DFT results

Compound  Symmetry  Functional  Remark  Energy of mixing from Ta3Fe and Ti3Fe in the Pm-3n structure [meV/atom]
orthorhombic TaTi<sub>2</sub>Fe  Ama2, no. 40  DFT-HSE06  doubtful: the cells may differ in a second way, such as a distortion that only some of them made, so their differences needn't come from the stated change  -72.79